| compound | system | method | remark | result |
|---|---|---|---|---|
| bare a-HfO2 | MoO2Cl2 adsorbed on a full inhibitor layer of aniline (bound by aniline → C6H6N* + H*; 1.7 per nm²), less one molecule per cell,, 1.19 nm² cell | HSE06-D3(BJ)//r2SCAN+rVV10 | not checked against measurements; one patch of a glass that a learned potential made; the reference layer relaxed to a lower form | molecular adsorption energy, E(surface + molecule) − E(surface) − E(molecule) -2.62 eV |
| clean TiN(100) | RuO4 adsorbed on a full inhibitor layer of butyltrihydroxysilane (bound by Si(nBu)(OH)3 → SiC4H11O3* + ½ H2; 5.6 per nm²), less one molecule per cell,, 1.78 nm² cell | r2SCAN+rVV10 | not checked against measurements; includes a rearrangement of the surface; its electronic state is in doubt; the adsorbed precursor is ionized, so this holds only at about one per cell | molecular adsorption energy, E(surface + molecule) − E(surface) − E(molecule) -1.60 eV |
| native oxide of tungsten, modeled as amorphous WO3 with 4.1 OH per nm² | HfCl4 adsorbed on a full inhibitor layer of 3-hexyne (bound by hexyne + H* → C6H11*; 2.7 per nm²), less one molecule per cell,, 1.46 nm² cell, gas at 10 Pa | transition-state theory on HSE06-D3(BJ)//r2SCAN+rVV10 | not checked against measurements; one patch of a glass that a learned potential made; the adsorbed precursor has a lower state, perhaps behind a barrier; with estimated vibrations | log10(equilibrium coverage) of the molecularly adsorbed species at 250 °C, as a fraction of sites and with reactions neglected -4.3 |
| bare Ru(0001) | bis(ethylcyclopentadienyl)ruthenium adsorbed on a full inhibitor layer of phenylphosphonic acid (bound by PhPO3H2 → PC6H6O3* + ½ H2; 1.9 per nm²), less one molecule per cell,, 1.57 nm² cell | r2SCAN+rVV10 | not checked against measurements | molecular adsorption energy, E(surface + molecule) − E(surface) − E(molecule) -1.44 eV |
| bare W(110) | (cyclopentadienyl)tris(dimethylamido)hafnium adsorbed on a full inhibitor layer of (dimethylamino)dimethyl(octyl)silane (bound by SiMe2(nOct)(NMe2) → SiC11H26N* + CH3*; 1.3 per nm²), 1.48 nm² cell | transition-state theory on rev-vdW-DF2//r2SCAN+rVV10 | not checked against measurements; with estimated vibrations | Arrhenius activation energy of molecular desorption at 250 °C 0.71 eV; 150 °C rate constant for desorption as the intact molecule, as log10(k/s⁻¹) 10.6; 250 °C rate constant for desorption as the intact molecule, as log10(k/s⁻¹) 12.2 |
| amorphous TiO2 with 4.1 OH per nm², carrying the product of O-H* + MoOCl4 → O-MoOCl3* + HCl | reaction MoOCl3* + H2 → MoHOCl2* + HCl, 1.46 nm² cell, gas at 10 Pa | transition-state theory on HSE06-D3(BJ)//r2SCAN+rVV10 | not checked against measurements; an unconfirmed saddle; one patch of a glass that a learned potential made; with estimated vibrations | lg(r_net / s⁻¹) per site, competing pathways excluded, T = 150 °C -4.6; lg(r_net / s⁻¹) per site, competing pathways excluded, T = 250 °C -2.8; lg(r_net / s⁻¹) per site, competing pathways excluded, T = 350 °C -1.6; lg(r_net / s⁻¹) per site, competing pathways excluded, T = 450 °C -0.8 |
| clean (111) surface of copper | reaction [C6H6N]* + CoCp(CO)2 → C5H5* + [C6H6N]Co(CO)2 (CoCp(CO)2 = dicarbonyl(cyclopentadienyl)cobalt) at a full inhibitor layer of aniline (bound by aniline → C6H6N* + ½ H2; 5.4 per nm²), less one molecule per cell,, 1.48 nm² cell, gas at 10 Pa | transition-state theory on optB88-vdW//r2SCAN+rVV10 | not checked against measurements; a higher saddle may lie on the way; a lower path may exist; an inhibitor lifts off the surface, over an unknown barrier; from a constrained structure, not a true saddle; with estimated vibrations | lg(r_net / s⁻¹) per site, competing pathways excluded, T = 150 °C -26.6; lg(r_net / s⁻¹) per site, competing pathways excluded, T = 250 °C -21.7; lg(r_net / s⁻¹) per site, competing pathways excluded, T = 350 °C -18.3 |
| (101) surface of α-cristobalite SiO2 with 4.9 Si–H bonds per nm² | RuO4 adsorbed, 1.63 nm² cell | transition-state theory on r2SCAN+rVV10 | not checked against measurements; a lower, reacted state exists | Arrhenius activation energy of molecular desorption at 250 °C 0.22 eV; log10 of the frequency factor for molecular desorption in s⁻¹ at 250 °C 15.0; 150 °C rate constant for desorption as the intact molecule, as log10(k/s⁻¹) 12.3; 250 °C rate constant for desorption as the intact molecule, as log10(k/s⁻¹) 12.8 |
| disordered RuO2 layer on Ru(0001), with 3.8 OH per nm² (a model of ruthenium's native oxide) | reaction [C4H10O3P]H* + Ru(EtCp)2 → [C4H10O3P]Ru(EtCp)* + EtCpH (Ru(EtCp)2 = bis(ethylcyclopentadienyl)ruthenium) at a full inhibitor layer of butylphosphonic acid (bound by BuPO3H2 + OH* → PC4H10O3* + H2O; 3.8 per nm²), 1.57 nm² cell | r2SCAN+rVV10 | not checked against measurements; one patch of a glass that a learned potential made | overall energy change of reaction from isolated reactants to isolated products 1.19 eV |
| clean (111) surface of platinum | reaction C4H7O* + H2 → butanal + H* at a full inhibitor layer of butanal (bound by butanal → C4H7O* + ½ H2; 5.4 per nm²), 1.67 nm² cell | r2SCAN+rVV10 | this method missed its lab check on layers' densities and losses | overall energy change of reaction from isolated reactants to isolated products 0.57 eV |
| 0.50 ML O/Mo(110) in the (2×1) phase (3-fold hollow sites) | reaction MoO2Cl2 → MoOCl2* + O*, 1.12 nm² cell, gas at 10 Pa | transition-state theory on optB88-vdW//r2SCAN+rVV10 | r2SCAN+rVV10 missed its lab check on sticking probabilities; a bond of the adsorbed molecule is much longer than in the gas; a higher saddle may lie on the way; with estimated vibrations | log10 of the forward rate constant from the adsorbed state (s⁻¹) at 250 °C 9.5 |
| amorphous Al2O3 with 7.2 OH per nm², carrying the product of O-H* + MoCp2H2 → O-MoH2(C5H5)* + CpH | reaction MoH2(C5H5)* + H2 → MoH3* + CpH, 1.11 nm² cell | r2SCAN+rVV10 | not checked against measurements; a lower path may exist; a spin crossing wasn't calculated; one patch of a glass that a learned potential made; the slab has a lower form | surface reaction barrier starting from the adsorbed state 1.32 eV; transition-state energy relative to the separated reactants 1.21 eV |
| hydroxylated wurtzite ZnO(0001), with 5.6 bridging OH per nm² | tetrakis(dimethylamido)hafnium adsorbed on a full inhibitor layer of aniline (bound by aniline + OH* → C6H6N* + H2O; 4.9 per nm²), 1.44 nm² cell | rev-vdW-DF2//r2SCAN+rVV10 | not checked against measurements; the polar slab has an unscreened field | molecular adsorption energy, E(surface + molecule) − E(surface) − E(molecule) -0.59 eV |
| 4H-SiC(0001), with one H on each top Si atom | reaction Si-H* + MoF6 → Si-MoF5* + HF, 0.98 nm² cell | HSE06-D3(BJ)//r2SCAN+rVV10 | not checked against measurements; on the hexagonally stacked one of this polytype's two terraces | reaction energy from the separated reactants to the adsorbed products 0.95 eV; overall energy change of reaction from isolated reactants to isolated products 1.15 eV; product desorption energy 0.21 eV |
| β-Si3N4(0001) with 6.0 Cl and 6.0 NH per nm² | (cyclopentadienyl)tris(dimethylamido)hafnium adsorbed, 1.50 nm² cell | ωB97M-V//r2SCAN+rVV10 | not checked against measurements | molecular adsorption energy, E(surface + molecule) − E(surface) − E(molecule) -0.73 eV |
| bare Co(0001) | H2O adsorbed on a full inhibitor layer of ethanol (bound by EtOH → C2H5O* + ½ H2; 5.4 per nm²), 1.47 nm² cell | rev-vdW-DF2//r2SCAN+rVV10 | r2SCAN+rVV10 missed its lab check on layers' densities and losses; includes a rearrangement of the surface | molecular adsorption energy, E(surface + molecule) − E(surface) − E(molecule) 0.08 eV |
| Si(100)-(2×1), with one OH and one H on each dimer, and every OH on the same side of the row | reaction Si-H* + MoCl5 → Si-Cl* + MoHCl4 at a full inhibitor layer of (dimethylamino)trimethylsilane (bound by SiMe3(NMe2) + H* → SiC3H9* + C2H7N; 3.4 per nm²), 1.18 nm² cell | r2SCAN+rVV10 | not checked against measurements; from a constrained structure, not a true saddle | transition-state energy relative to the separated reactants 3.25 eV; surface reaction barrier starting from the adsorbed state 3.91 eV; ΔE_TS, inhibited minus uninhibited surface, each at its best site 3.66 eV |
| Cu2O(100) slab with 5.6 bridge-bonded OH per nm² (native Cu oxide model) | reaction O-H* + MoO2(acac)2 → O-MoO2(acac)* + Hacac (MoO2(acac)2 = bis(acetylacetonato)dioxomolybdenum), 1.43 nm² cell, gas at 10 Pa | transition-state theory on optB88-vdW//r2SCAN+rVV10 | r2SCAN+rVV10 missed its lab check on sticking probabilities; a lower path may exist; a structure isn't fully relaxed; crowded by its periodic images; the saddle covers only part of the step | lg(r_net / s⁻¹) per site, competing pathways excluded, T = 150 °C 4.1; lg(r_net / s⁻¹) per site, competing pathways excluded, T = 250 °C 4.0; lg(r_net / s⁻¹) per site, competing pathways excluded, T = 350 °C 3.2; lg(r_net / s⁻¹) per site, competing pathways excluded, T = 450 °C 2.3 |
| clean (111) surface of rhodium | MoO2Cl2 adsorbed on a full inhibitor layer of (dimethylamino)trimethylsilane (bound by SiMe3(NMe2) → SiC5H14N* + ½ H2; 2.0 per nm²), less one molecule per cell,, 0.99 nm² cell, gas at 10 Pa | transition-state theory on optB88-vdW//r2SCAN+rVV10 | not checked against measurements; its electronic state is in doubt; r2SCAN+rVV10's magnetism here may be an artefact; with estimated vibrations | log10(equilibrium coverage) of the molecularly adsorbed species at 400 °C, as a fraction of sites and with reactions neglected 0.0 |
| wurtzite CoO(0001) with 5.7 bridging OH per nm² (a model of cobalt's native oxide) | MoCl5 adsorbed on a full inhibitor layer of butylphosphonic acid (bound by BuPO3H2 → PC4H10O3* + H*; 2.8 per nm²), less one molecule per cell,, 1.40 nm² cell | transition-state theory on optB88-vdW//r2SCAN+rVV10 | not checked against measurements; its electronic state is in doubt; this method nearly closes the oxide's gap; with estimated vibrations | Arrhenius activation energy of molecular desorption at 400 °C 1.94 eV; 250 °C rate constant for desorption as the intact molecule, as log10(k/s⁻¹) -1.0; 400 °C rate constant for desorption as the intact molecule, as log10(k/s⁻¹) 3.1; 550 °C rate constant for desorption as the intact molecule, as log10(k/s⁻¹) 5.8 |